DFT results

When cubic TiC(100) on SiO2(001) [P41212] is calculated with r²SCAN+rVV10, the interfacial dipole is -0.94 eV.